DFT results

crystal	symmetry	method	remark	alloy formation enthalpy from the P6/mmm parent compounds MgPt2Zn3 and MgCu2Zn3 [meV atom⁻¹]
orthorhombic intermetallic Mg2Cu3PtZn6	Imm2	r²SCAN	doubtful	-9.459